First-principles data

Calculations on an N atom (in C6H20HfN3O3Sn; bonded to 2 C, Sn and Hf) of the adsorbed product of the step Sn-O-H* + Hf(NMe2)4 → Sn-O-Hf(NMe2)3* + HNMe2 (earlier: SnCl4 binds at O-H and loses Cl as HCl, then H2O replaces the grafted group's Cl with OH, releasing HCl (three times)) on α-cristobalite SiO2 (101) with silanol number αOH = 4.9 nm⁻² (single silanols) (surface concentration Γ = 0.61 nm⁻²) with PBEsol ΔSCF on r2SCAN+rVV10 geometries (remark: its lab check passed, but had no case like this; the product may have lower forms) yield a N 1s core-level binding energy (CLBE, from the surface's pre-adsorption vacuum level, aligned to one measured peak) of 404.69 eV.

With RPBE ΔSCF on r2SCAN+rVV10 geometries, we obtain for an N atom (in C3H9AlN; bonded to 3 C and Al) of reacted AlH3(NMe3) (split into C3H11AlN (on O and Ru) and H (on Ru)) on Ru(0001), with a quarter layer of O in hcp hollows (2×2) (coverage 0.99 per nm²) (remark: its lab check passed, but had no case like this; other products may be lower; the hole is probably overscreened in this small cell) a N 1s BE (vs. EF, one-point calibration to experiment) of 401.78 eV.

With PBEsol ΔSCF on r2SCAN+rVV10 geometries, we obtain for a surface N atom (bonded to 4 Al; 0.1 Å below the adsorbate-free surface's top heavy atom) beside reacted CF2 (split into CF (on Al and N) and F (on Al)) on clean (10-10)-oriented AlN surface (surface concentration Γ = 1.08 nm⁻²) (remark: its lab check passed, but had no case like this; other products may be lower) a N 1s core-level binding energy (CLBE, from the surface's pre-adsorption vacuum level, aligned to one measured peak) of 401.30 eV and a N 1s core-level shift with respect to the substrate line of -0.05 eV.

With PBEsol ΔSCF on r2SCAN+rVV10 geometries, we obtain for an N atom (bonded to 2 H and N, and to Al of the surface) of intact adsorbed N2H4 on amorphous Al2O3 with 7.2 F atoms/nm² (surface concentration Γ = 0.90 nm⁻²) (remark: its lab check passed, but had no case like this; one small patch, and a learned potential made the glass; the surface is metastable, as it has a lower form) a N 1s core-level binding energy (CLBE, from the surface's pre-adsorption vacuum level, aligned to one measured peak) of 408.29 eV.